Simulation summary

Within DD-r²SCAN, B on Ga's site next to a vacancy of Ga in wurtzite GaN in P63mc (net spin 1 μB at charge +2 and 0 μB at charge +1, in a metastable form at charge +1) (remark: the same atoms are lower as another defect; the spin is unsure; may be a broken-symmetry spin state; such values missed their lab check) is found to have an emission width at 0 K (electron capture at charge +2) of 0.40 eV. A Ta interstitial in monoclinic hafnium oxide (spin state with total moment 0 μB for defect charge +3 and 1 μB for defect charge +2) was studied in HSE06 hybrid DFT (remark: the spin is unsure; a lower electronic state was found; the host also self-traps holes; such values missed their lab check), where its emission width at 0 K (hole capture at charge +2) equals 0.47 eV. Within HISS, Ga on Hf's site in HfZrO4 in Pc (net spin 1 μB at charge -2 and 0 μB at charge -3) (remark: one charge is never the lowest (negative U); the same atoms are lower as another defect; the host also self-traps holes; such values missed their lab check) is found to have an emission width at 0 K (hole capture at charge -3) of 0.58 eV. Within DD-r²SCAN, interstitial H in zinc-blende SiGe in F-43m (an ordered alloy, net spin 0 μB at charge +1 and 1 μB at charge 0, in a metastable form at charge 0) (remark: one charge is never the lowest (negative U); such values missed their lab check) is found to have an emission width at 0 K (electron capture at charge +1) of 0.08 eV and an emission width at 0 K (hole capture at charge 0) of 0.10 eV. Ge on C's site next to a vacancy of C in C in Fd-3m (net spin 1 μB at charge -1 and 0 μB at charge -2) was studied in r2SCAN meta-GGA (remark: such values missed their lab check), where its emission width at 0 K (electron capture at charge -1) equals 0.15 eV and its emission width at 0 K (hole capture at charge -2) equals 0.10 eV. Within HSE06 hybrid DFT, Sb on Si's site next to Se on Si's site in diamond cubic Si in Fd-3m (net spin 0 μB at charge +1 and 1 μB at charge 0) (remark: it has rearranged away from the named sites; such values missed their lab check) is found to have an emission width at 0 K (hole capture at charge 0) of 0.07 eV. O replacing C in 4H-silicon carbide in P6_3mc (C site with quasi-cubic stacking, spin magnetic moments of 1 μB in the +1 charge state and 0 μB in the 0 charge state, with the +1 state in a metastable atomic configuration) was studied in HSE06 hybrid DFT (remark: such values missed their lab check), where its emission width at 0 K (hole capture at charge 0) equals 0.52 eV. Within r2SCAN meta-GGA, a H interstitial neighboring P replacing Si in β-silicon nitride in P6_3/m (spin state with total moment 1 μB for defect charge -1 and 0 μB for defect charge -2) (remark: it has rearranged away from the named sites; one charge is never the lowest (negative U); such values missed their lab check) is found to have an emission width at 0 K (hole capture at charge -2) of 0.63 eV. Within HSE06 hybrid DFT, Ru replacing Al in aluminum nitride (spin state with total moment 0 μB for defect charge +1 and 1 μB for defect charge 0) (remark: such values missed their lab check) is found to have an emission width at 0 K (electron capture at charge +1) of 0.54 eV and an emission width at 0 K (hole capture at charge 0) of 0.54 eV. Hg replacing Zr in monoclinic zirconia in P2_1/c (spin state with total moment 0 μB for defect charge +2 and 1 μB for defect charge +1) was studied in DD-r²SCAN (remark: such values missed their lab check), where its emission width at 0 K (electron capture at charge +2) equals 0.55 eV. Within HSE06 hybrid DFT, Cu replacing Ga in monoclinic gallium oxide (Ga site surrounded by 6 O atoms averaging 2.00 Å away, m_tot(q = 0) = 2 μB, m_tot(q = -1) = 1 μB) (remark: the host also self-traps holes; such values missed their lab check) is found to have an emission width at 0 K (hole capture at charge -1) of 0.51 eV. Within HSE06 hybrid DFT, an O vacancy in quartz (silica) in P3_221 (total spin moment of 1 μB in the +1 charge state and 0 μB in the 0 charge state, with a metastable structure in the 0 charge state) (remark: one charge is never the lowest (negative U); such values missed their lab check) is found to have an emission width at 0 K (electron capture at charge +1) of 0.69 eV and an emission width at 0 K (hole capture at charge 0) of 0.72 eV. Within DD-r²SCAN, Hg on Ge's site in diamond-cubic Ge in Fd-3m (net spin 1 μB at charge -1 and 0 μB at charge -2) (remark: such values missed their lab check) is found to have an emission width at 0 K (electron capture at charge -1) of 0.06 eV and an emission width at 0 K (hole capture at charge -2) of 0.05 eV.